Relaxed structures from a DFT study of the gas-phase ligand exchange Sb(N(CH3)2)3 + BH3 → SbH(N(CH3)2)2 + BH2N(CH3)2

They can include metastable forms and fragments. Learned potentials proposed many of the starting structures.

The products' complex (1 B, 6 C, 21 H, 3 N and 1 Sb atoms, singlet), relaxed in ωB97X-D3(BJ):
32
pbc="F F F"
Sb 0.156 0.991 -0.695
C -0.028 -0.426 -3.355
H -0.065 -1.537 -3.353
H -0.382 -0.095 -4.352
H 1.031 -0.13 -3.267
N -0.808 0.166 -2.293
C -2.223 -0.102 -2.399
H -2.466 -1.185 -2.355
H -2.771 0.396 -1.584
H -2.629 0.279 -3.357
C 1.433 -1.611 0.045
H 1.522 -2.524 0.655
H 1.408 -1.891 -1.021
H 2.318 -0.989 0.228
N 0.209 -0.879 0.418
C -0.953 -1.748 0.188
H -0.919 -2.598 0.89
H -1.877 -1.186 0.366
H -0.953 -2.129 -0.844
C 2.085 1.515 1.858
H 2.392 1.462 2.919
H 2.321 2.524 1.477
H 2.698 0.795 1.299
N 0.665 1.219 1.693
C -0.14 2.215 2.387
H -1.207 2.017 2.22
H 0.042 2.205 3.479
H 0.092 3.23 2.015
B 0.248 -0.262 1.913
H -1.358 1.49 -0.104
H 1.045 -0.898 2.584
H -0.885 -0.312 2.345

The reactants' complex (1 B, 6 C, 21 H, 3 N and 1 Sb atoms, singlet), relaxed in ωB97X-D3(BJ):
32
pbc="F F F"
Sb 0.365 0.948 0.628
C -2.249 0.944 1.964
H -2.671 0.571 2.915
H -1.877 1.966 2.139
H -3.062 1.006 1.218
N -1.17 0.077 1.523
C -1.6 -1.281 1.249
H -2.406 -1.31 0.492
H -0.756 -1.885 0.886
H -1.984 -1.75 2.174
C 0.851 1.545 -2.245
H 1.892 1.187 -2.222
H 0.807 2.568 -1.844
H 0.5 1.576 -3.287
N -0.046 0.677 -1.461
C -0.038 -0.694 -1.99
H -0.458 -0.681 -3.009
H 0.979 -1.11 -2.016
H -0.668 -1.332 -1.362
C 2.811 -0.638 0.099
H 3.234 -1.649 -0.038
H 3.563 -0.039 0.654
H 2.706 -0.195 -0.902
N 1.526 -0.718 0.775
C 1.681 -1.262 2.118
H 0.722 -1.251 2.653
H 2.42 -0.701 2.728
H 2.031 -2.309 2.062
B -1.536 1.316 -1.482
H -1.486 2.29 -0.725
H -2.307 0.475 -1.069
H -1.774 1.659 -2.626
